HgZnTe2 (Cm) by r2SCAN+rVV10 => compression modulus 47 GPa
PdPt2Cu3 (P4/mmm) by DFT (r2SCAN) => compression modulus 200 GPa
Rh4Sn3Ge (Pm) by DFT (r2SCAN) => compression modulus 137 GPa
YPdGa (Pnma) by DFT (r2SCAN) => compression modulus 103 GPa
Zr2FeGe (P2_1/m) by DFT (r2SCAN) => compression modulus 126 GPa
Y8CoZn2 (C2/m) by DFT (r2SCAN) => compression modulus 51 GPa
La4NiIr2 (C2/m) by DFT (r2SCAN) => compression modulus 53 GPa
Y5AgTe4 (I4/m) by r2SCAN+rVV10 => compression modulus 64 GPa
Ti2FePt (P4/mmm) by DFT (r2SCAN) => compression modulus 168 GPa
CdSb-type zinc monoarsenide by DFT (r2SCAN) => compression modulus 73 GPa
CdC2O4·3H2O (P-1) by r2SCAN+rVV10 => compression modulus 32 GPa
Sc6PSe2S3 (C2/m) by DFT (r2SCAN) => compression modulus 94 GPa
NaCuC2 (P4/mmm) by DFT (r2SCAN) => compression modulus 47 GPa
Ti6Zn5Al (Cmmm) by DFT (r2SCAN) => compression modulus 124 GPa
Nb3V2Mo3 (Immm) by DFT (r2SCAN) => compression modulus 212 GPa
TaNb2WSe8 (Imm2) by r2SCAN+rVV10 => compression modulus 47 GPa
CaSb2O4 (C2/m) by r2SCAN+rVV10 => compression modulus 33 GPa
HgTl (Pm-3m) by DFT (r2SCAN) => compression modulus 31 GPa
C20H36BrCuN4 (I-4m2) by r2SCAN+rVV10 => compression modulus 12 GPa
YHfN2 (R-3m) by DFT (r2SCAN) => compression modulus 223 GPa
alpha′-Ag3In by DFT (r2SCAN) => compression modulus 92 GPa
Ba2Mn3Bi2O2 (I4/mmm) by DFT (r2SCAN) => compression modulus 53 GPa
BaCu2SnSeS3 (P1) by r2SCAN+rVV10 => compression modulus 42 GPa
Ca3N (P6_3/mcm) by r2SCAN+rVV10 => compression modulus 28 GPa